First-principles data

According to GGA-PBEsol, RbBe4As3 [P4/mmm, no. 123] has a formation energy of -0.2 eV/atom.
According to HSE, BeCd2STe2 [P6_3mc, no. 186] has a calculated smallest direct gap of 1.186 eV.
When unstrained BaSi2 (orthorhombic, BaSi2 type, Pnma) is measured, the band gap is 1.3 eV (300 K, indirect; one of two listed values). According to HSE, BaSi2 (barium disilicide) [P4_332, no. 212] (+2% biaxial strain in the (111) plane, other dimensions held) has a calculated band gap of 0.4 eV.
At the HISS level, rutile-type ruthenium dioxide (-2.25% biaxial strain in the (001) plane) shows a density of states within about 0.2 eV of the Fermi level of 0.088 states/eV per atom, an energy relative to the unstrained cell of 17.23 meV/atom and a mean in-plane stress, positive in tension of -12.49 GPa.
At the GGA-PBEsol level, Sr2Mg3O5 [Immm] (+1.6% uniaxial strain along [001], other dimensions held) shows a lowest optical phonon at the zone centre (negative if imaginary) of -99.07 cm⁻¹, a mean electronic relative permittivity of 3.825 and a long-wavelength refractive index (mean over directions) of 1.956.
According to GGA-PBEsol, Nd2AuZnSi2 [P-6m2, no. 187] (at 2 GPa) (remark: doubtful: the average over energy may be far from the value at the Fermi level itself, and can even change the other way) has a density of states within about 0.2 eV of the Fermi level of 2.790 states/eV per atom.
According to PET-OMAD-S (machine-learned potential), L11 PtCu (+1.5% biaxial strain in the (11-20) plane) has an energy relative to the unstrained cell of 6.482 meV/atom and a mean in-plane stress, positive in tension of 5.109 GPa.
At the HSE level, V2Co3Al [P4/mmm, no. 123] shows a calculated band gap of 0.0 eV.
At the r2SCAN-L level, LiTeF6 [Fm-3m, no. 225] shows a formation energy of -2.2 eV/atom.
At the DFT-LDA level, TiNb3Ru [R3m] shows a formation energy of -0.2 eV/atom.
According to N12, V5Ni [Cmmm, no. 65] (at 6 GPa) has a volume of 12 Å³/atom.
At the GGA-PBEsol level, BaZn [Cmcm, no. 63] shows a phonon-limited resistivity at 300 K of 87 μΩ cm.
According to r²SCAN, A15 V3Sn has a density of states within about 0.2 eV of the Fermi level of 1.425 states/eV per atom.
According to HSEsol+SOC, Hg2SnSiBi4 [I-4] has a calculated band gap of 0.0 eV.
At the GGA-PBEsol level, YMn2Cu [R3m, no. 160] (remark: doubtful: the run may have ended in a false, metastable or unconverged electronic or spin state) shows a volume of 16 Å³/atom.
According to optB88-vdW, NaCaAt3 [P6_3/mmc, no. 194] (at 1 GPa) has a volume of 45 Å³/atom.